When C2H6Hg in P21/c is calculated with HLE17, the calculated direct band gap is 5.102 eV.